Computed values

We ran r2SCAN on Mn3RuAl4 in Pmma and found that its formation energy is -0.42 eV/atom.

When the (0001) surface plane of intermetallic Fe4RhAl2 in R-3m, rhombohedral is calculated with r2SCAN, the surface energy is 2.26 J/m2.

When interstitial sulfur in Hf5CN4 in R-3m, rhombohedral is calculated with r2SCAN (remark: with one N atom pushed out of its site), the volume that one added S atom takes up is 23.8 Å³.

When the oxygen self-interstitial in yttrium pentaborate in P2_1/c, monoclinic is calculated with r2SCAN, the binding energy of one added O atom is -1.51 eV, the volume that one added O atom takes up is 11.7 Å³ and the change of the cell's net moment with one O atom added is 0.00 μB.